{"formula": "AlEt3 adsorbed on α-quartz SiO2(0001) with 9.7 geminal silanols per nm²", "case": "coverage 0.70 × 10¹⁴ cm⁻², molecular state", "xc": "r2SCAN+rVV10", "distortion energy of the surface on adsorption [eV]": 0.35, "deformation energy of the adsorbate [eV]": 0.35, "adsorbate-surface interaction energy E_int at the adsorbed geometry [eV]": -1.93, "ΔE_c,nl on adsorption (nonlocal dispersion term) [eV]": -0.48}